Computed values

When NaAgCdS2 (P3m1) is calculated with PET-OMat-S (machine-learned potential), the elastic tensor component C44 is 8.00 GPa, the Poisson's ratio (Voigt–Reuss–Hill average) is 0.321, the longitudinal acoustic velocity (polycrystalline average) is 3.346 km s⁻¹, the polycrystalline transverse sound velocity is 1.720 km s⁻¹ and the θD from elastic constants is 202.7 K.

We ran B3PW91 on Sr3Sc2O5Se (P4/mmm) and found that its calculated smallest direct gap is 4.659 eV.

We ran r2SCAN meta-GGA on Ca4Pt2FeNiN2 (I4/mmm) (-1.6% biaxial strain in the (001) plane) (remark: without LO-TO splitting) and found that its maximum zone-center phonon frequency (no LO-TO splitting) is 798 cm⁻¹.

We ran DFT-LDA on ZnGa2SeSTe2 (P1) and found that its electron effective mass is 0.13 mₑ.

We ran DFT (PBEsol) on BaCa2SrNb2O9 (P-3m1) and found that its highest Gamma-point phonon wavenumber of the calculated cell is 863.0 cm⁻¹.

We ran DFT (PBEsol) on VCr (Pm-3m) and found that its formation energy is -0.09 eV atom⁻¹.

We ran DFT-LDA on CuAsSe (P-3m1) (remark: without LO-TO splitting) and found that its maximum zone-center phonon frequency (no LO-TO splitting) is 272 cm⁻¹.

When HfMnAu4 (C2/m) is calculated with PBEsol+SOC, the N(E) within ~0.2 eV of EF is 0.374 states/eV per atom, the largest on-site spin moment is 3.976 Bohr magnetons and the largest single-atom μ_orb (magnitude) is 0.013 Bohr magnetons.

When IrCd2 (Fm-3m) (on the lattice of IrIn2) is calculated with DFT-LDA, the calculated bandgap energy is 0.00 eV.

We ran r2SCAN meta-GGA on Au3TaS4 (P-43m) and found that its lowest zone-center optical phonon frequency (negative if imaginary) is 13.21 cm⁻¹.

We ran HSE06 hybrid DFT on Mn2SiMoC4 (P3m1) and found that its formation energy is 0.49 eV atom⁻¹.

When Ta2RuRh (Fm-3m) is calculated with LDA (VWN), the calculated bandgap energy is 0.00 eV.